## Sc2Mn3Co in Cmcm, no. 63, (001) surface
r²SCAN results
surface energy per unit area: 1.93 J m⁻²